Simulation summary

## CsRb2I3 (space group P-3m1)
PET-OMAD-S (machine-learned potential) results
shear sound speed (polycrystalline): 1.311 km/s
Debye temperature from elastic wave velocities: 123.8 K

## antifluorite Mg₂Sn
optB88-vdW results
remark: doubtful
electronic DOS in a window of about ±0.2 eV centered on the Fermi energy: 0.073 states/eV per atom